Simulation summary

Ga-site Al complexed with Ga-site Mg in wurtzite GaN (space group P6₃mc) (net charge -1 e) was studied in r²SCAN (remark: such values missed their lab check), where its initial-state ΔBE(N 1s) vs. defect-free crystal (single atom at r = 1.1 Å from defect center) equals -1.38 eV, its initial-state N 1s core-level binding-energy shift relative to the perfect crystal, averaged over 2 atoms 2.5 Å from the defect center equals -0.54 eV, its initial-state N 1s core-level binding-energy shift relative to the perfect crystal, averaged over 2 atoms 2.6 Å from the defect center equals -1.14 eV, its initial-state ΔBE(N 1s) vs. defect-free crystal (single atom at r = 3.3 Å from defect center) equals -0.53 eV and its initial-state ΔBE(N 1s) vs. defect-free crystal (single atom at r = 3.5 Å from defect center) equals -1.12 eV.